Computed values

Fm-3m TaN(100) on P63mc MgTe(10-10) by r²SCAN+rVV10 (remark: this method failed a lab check: work of separation) => work of separation 0.87 J/m^2
Ta–Ge(111) interface by r²SCAN with HSE06 band edges => n-type SBH 0.45 eV, p-type SBH 0.20 eV [measured: Ta on Ge: Schottky barrier for electrons = 0.552 eV (n-type, sputtered, no nitrogen)]
SnSe₂/MgAl₂S₄ heterobilayer by r²SCAN+rVV10 => binding energy per unit area 12.21 meV/Å^2, van der Waals gap 3.574 angstrom, interfacial dipole shift 0.061 eV
Ga substituting for Si at the WSi₂(110)/Si(111) interface, 1.95×10¹⁴ per cm² by r²SCAN (remark: a nearly equal site gives another shift; the contact is strongly strained; an idealized interface; this method failed its lab check) => E(impurity at interface) − E(impurity in bulk Si) -0.76 eV, impurity segregation energy (interface minus bulk WSi₂) -0.70 eV, ΔE for impurity transfer (bulk Si → bulk WSi₂) -0.07 eV
cubic TaC(100) deposited on cubic ZrO₂(111) by r²SCAN+rVV10 (remark: this method failed a lab check: work of separation) => work of separation 1.40 J/m^2
P63/mmc Ho(10-10) on Pm-3m BaSnO3(100) by r²SCAN+rVV10 with HSE06 band edges (remark: this method failed a lab check: a barrier's change between two metals on one substrate; 4f levels left out) => n-type SBH -0.94 eV, p-type SBH 3.52 eV
cubic RuAl(110) on tetragonal AlInP₂(112) [zincblende (110)] by r²SCAN+rVV10 with HSE06 band edges (remark: this method failed a lab check: a barrier's change between two metals on one substrate) => n-type SBH 0.94 eV, p-type SBH 1.24 eV
orthorhombic TiGe₂(111) deposited on hexagonal Os(0001) by r²SCAN+rVV10 => work of separation 3.48 J/m^2, shortest nearest-neighbor distance across the interface 2.39 angstrom, work function difference (TiGe₂ minus Os) -1.01 eV
Pnma PbBi2S4(001) on P4mm PbTiO3(100) by r²SCAN+rVV10 with HSE06 band edges => hole barrier from PbBi₂S₄ into PbTiO₃ 0.39 eV
R-3m Ba2NF(0001) on I4/m Ga2Te5(100) by r²SCAN+rVV10 with HSE06 band edges => hole barrier from Ba₂NF into Ga₂Te₅ 0.61 eV, electron barrier from Ga₂Te₅ into Ba₂NF 0.95 eV
rhombohedral BaNiF₆(101̄0) deposited on monoclinic HfZrO₄(001) [ferroelectric hafnia (100)] by r²SCAN+rVV10 => work of separation 1.25 J/m^2, shortest nearest-neighbor distance across the interface 1.82 angstrom, interface dipole (ID) -0.55 eV
largely disordered CrSr on amorphous ZrO2 with 2 O/nm² between them by r²SCAN (remark: a learned potential made the glass) => workfunction of the detached gate metal 2.893 eV, unrelaxed work of separation 3.462 J/m^2
YGe–GaAs(110) interface by r²SCAN => interfacial energy -0.70 J/m^2
a-Zr₀.₈Si₀.₂O₁.₇₁N₀.₁₉ gate dielectric on GaN by r²SCAN with hybrid band edges (remark: a learned potential made the glass; this method failed a lab check: barrier for electrons) => electron barrier height 1.491 eV
Pd(001)/KTaO₃(110) (cubic perovskite structure) by r²SCAN+rVV10 (remark: this method failed a lab check: a work of adhesion's change between two substrates) => work of separation 1.07 J/m^2, adhesion energy W_ad (capped at twice the metal's surface energy) 1.07 J/m^2, contact angle θ 119 deg
hexagonal Zr(0001) on orthorhombic InGaN₂(010) [wurtzite (10-10)] by r²SCAN+rVV10 with HSE06 band edges (remark: this method failed a lab check: a barrier's change between two metals on one substrate) => n-type SBH 0.14 eV, p-type SBH 1.46 eV